DFT results

| crystal | symmetry | theory | result |
|---|---|---|---|
| hexagonal AgAu₆Zn₆ | P6/mmm, No. 191 | DFT (r2SCAN) | nearest-neighbour Zn–Zn distance 2.62 Å; Au–Zn nearest-neighbor distance 2.67 Å; Ag–Au nearest-neighbor distance 2.99 Å |
| orthorhombic AlSY₃ | Pnma, No. 62 | r2SCAN+rVV10 | Y–S nearest-neighbor distance 2.67 Å; Y–Al nearest-neighbor distance 3.16 Å |